DFT results

[transition-state theory on PBEsol with r²SCAN+rVV10's prefactor] lone Zr adatom at a square-microfaceted A step on Re(0001) (remark: the same calculation in r2SCAN+rVV10 missed its lab check on barriers): rate per path of hopping on the terrace (25 °C) = 1.2e+10 s⁻¹, rate per path of hopping on the terrace (100 °C) = 3.4e+10 s⁻¹
[transition-state theory on RPBE with r²SCAN+rVV10's prefactor] Mg/Cu(100), single adatom at a close-packed step (remark: the same calculation in r2SCAN+rVV10 missed its lab check on barriers): rate per path of hopping on the terrace (25 °C) = 1.4e+08 s⁻¹, rate per path of hopping on the terrace (100 °C) = 1.1e+09 s⁻¹, rate per path of hopping on the terrace (250 °C) = 1.2e+10 s⁻¹, rate per path of hopping on the terrace (400 °C) = 4.3e+10 s⁻¹
[transition-state theory on RPBE with PBEsol's prefactor] lone Nb adatom at a square-microfaceted A step on Pt(111) (remark: the same calculation in r2SCAN+rVV10 missed its lab check on barriers; the adatom is metastable, as it's lower once it enters or rearranges the surface; only a scale, as the barrier is under 3 kT): rate per path of hopping on the terrace (250 °C) = 2.9e+11 s⁻¹, rate per path of hopping on the terrace (400 °C) = 5.2e+11 s⁻¹
[transition-state theory on RPBE] single Ta adatom at a close-packed step of fcc Co(100) (remark: the same calculation in r2SCAN+rVV10 missed its lab check on barriers; the adatom is metastable, as it's lower once it enters or rearranges the surface): rate per path of hopping on the terrace (25 °C) = 0.28 s⁻¹, rate per path of hopping on the terrace (100 °C) = 100 s⁻¹, rate per path of hopping on the terrace (250 °C) = 86000 s⁻¹, rate per path of hopping on the terrace (400 °C) = 3.6e+06 s⁻¹
[transition-state theory on r²SCAN+rVV10 with PBEsol's prefactor] a single Sb adatom at an A step (with a square microfacet) of Pd(111) (remark: this method missed its lab check on barriers; the slab's magnetism may be an artefact; only a scale, as the barrier is under 3 kT): rate per path of hopping on the terrace (250 °C) = 2.2e+11 s⁻¹, rate per path of hopping on the terrace (400 °C) = 3.6e+11 s⁻¹
[transition-state theory on RPBE with r²SCAN+rVV10's prefactor] isolated Co atom adsorbed at the B-type ledge of Ir(111) (triangular microfacet geometry) (remark: the same calculation in r2SCAN+rVV10 missed its lab check on barriers): rate per path of hopping on the terrace (25 °C) = 1.9e+08 s⁻¹, rate per path of hopping on the terrace (100 °C) = 1.2e+09 s⁻¹, rate per path of hopping on the terrace (250 °C) = 1e+10 s⁻¹, rate per path of hopping on the terrace (400 °C) = 3.5e+10 s⁻¹
[transition-state theory on RPBE with r²SCAN+rVV10's prefactor] isolated Bi atom adsorbed at the B-type ledge of Al(111) (triangular microfacet geometry) (remark: the same calculation in r2SCAN+rVV10 missed its lab check on barriers; only a scale, as the barrier is under 3 kT): rate per path of hopping on the terrace (400 °C) = 7.5e+10 s⁻¹
[transition-state theory on RPBE with PBEsol's prefactor] a single Co adatom at a close-packed step of Ta(110) (remark: the same calculation in r2SCAN+rVV10 missed its lab check on barriers; functionals disagree on its spin): rate per path of hopping on the terrace (25 °C) = 7400 s⁻¹, rate per path of hopping on the terrace (100 °C) = 370000 s⁻¹, rate per path of hopping on the terrace (250 °C) = 3.2e+07 s⁻¹, rate per path of hopping on the terrace (400 °C) = 3.8e+08 s⁻¹
[transition-state theory on r²SCAN+rVV10 with PBEsol's prefactor] a single Rh adatom at an A step (with a square microfacet) of Hf(0001) (remark: this method missed its lab check on barriers; the slab's magnetism may be an artefact): rate per path of hopping on the terrace (25 °C) = 2.6e+06 s⁻¹, rate per path of hopping on the terrace (100 °C) = 4.3e+07 s⁻¹, rate per path of hopping on the terrace (250 °C) = 1.1e+09 s⁻¹, rate per path of hopping on the terrace (400 °C) = 6.4e+09 s⁻¹
[transition-state theory on RPBE] isolated Cu atom adsorbed at the B-type ledge of Ni(111) (triangular microfacet geometry) (remark: the same calculation in r2SCAN+rVV10 missed its lab check on barriers; only a scale, as the barrier is under 3 kT): rate per path of hopping on the terrace (25 °C) = 1.3e+11 s⁻¹, rate per path of hopping on the terrace (100 °C) = 2.2e+11 s⁻¹, rate per path of hopping on the terrace (250 °C) = 3.9e+11 s⁻¹, rate per path of hopping on the terrace (400 °C) = 5.5e+11 s⁻¹
[transition-state theory on RPBE with PBEsol's prefactor] a single Bi adatom at an A step (with a square microfacet) of Ru(0001) (remark: the same calculation in r2SCAN+rVV10 missed its lab check on barriers; only a scale, as the barrier is under 3 kT): rate per path of hopping on the terrace (250 °C) = 7e+10 s⁻¹, rate per path of hopping on the terrace (400 °C) = 1.3e+11 s⁻¹
[transition-state theory on RPBE with PBEsol's prefactor] isolated Au atom adsorbed at the B-type ledge of Ti(0001) (triangular microfacet geometry) (remark: the same calculation in r2SCAN+rVV10 missed its lab check on barriers): rate per path of hopping on the terrace (25 °C) = 3.7e+10 s⁻¹
[transition-state theory on PBEsol with r²SCAN+rVV10's prefactor] isolated Co atom adsorbed at the B-type ledge of Au(111) (triangular microfacet geometry) (remark: the same calculation in r2SCAN+rVV10 missed its lab check on barriers): rate per path of hopping on the terrace (25 °C) = 3.6e+10 s⁻¹, rate per path of hopping on the terrace (100 °C) = 7.7e+10 s⁻¹
[transition-state theory on RPBE with PBEsol's prefactor] a single Mn adatom at a close-packed step of V(110) (remark: the same calculation in r2SCAN+rVV10 missed its lab check on barriers; functionals disagree on its spin; only a scale, as the barrier is under 3 kT): rate per path of hopping on the terrace (400 °C) = 1.3e+11 s⁻¹